Crystal; Space group; System; Functional; Remark; Surface energy per unit area [J/m²]
huebnerite manganese tungstate; -; (001) face, film thickness 10.0 Å; PBE; doubtful: it includes the strain energy of another functional's geometry; 0.97
ZrSi2 (zirconium disilicide); Fddd, no. 70; (001) face, film thickness 11.2 Å; RPBE; doubtful: it includes the strain energy of another functional's geometry; 1.50
Pb3SSeTe; P3m1, no. 156; (11-20) face, film thickness 10.9 Å; PBEsol; -; 0.44
InGaPSb; R3m, no. 160; (11-20) face, film thickness 8.6 Å; PBE; -; 0.23
Sb2POCl; P4/nmm; (100) surface, 5.8 Å film; PBE; doubtful: it includes the strain energy of another functional's geometry; 0.30
TlGaPAs; P3m1, no. 156; (11-20) face, film thickness 8.2 Å; LDA; doubtful: it includes the strain energy of another functional's geometry; 0.49
LiAg2; P2/m, no. 10; (001) face, film thickness 13.8 Å; PBEsol; -; 0.89
α-lead fluoride; Pnma, no. 62; (001) face, film thickness 3.8 Å; MACE-MPA-0 (machine-learned potential); -; 0.20
Ti2C (dititanium carbide); Fd-3m, no. 227; (001) face, film thickness 4.3 Å; MACE-MPA-0 (machine-learned potential); -; 2.05
TaMo2; Fmmm, no. 69; (110) face, film thickness 6.6 Å; PBE; -; 3.12
Hf2RuNi; P4/mmm, no. 123; (110) face, film thickness 4.5 Å; PBE; -; 1.66
Nb2CrFe; P4/mmm, no. 123; (110) face, film thickness 4.3 Å; PBEsol; -; 2.58